DFT results

compound, space group, functional, ΔEf [eV per atom]
trigonal ordered CaMg1.5Zn0.5P2, "P-3m1, trigonal", r²SCANh, -1.08
monoclinic K5SnP3, "P21/c, monoclinic", r²SCAN+rVV10, -0.51